First-principles data

| Compound | Symmetry | System | Theory | Remark | Directionally averaged hole effective mass (harmonic mean) [m_0] |
|---|---|---|---|---|---|
| Cs2LiVO4 | Cmc2_1 | +2% biaxial strain in the (001) plane, other dimensions held | PBE+U | doubtful | 7.180 |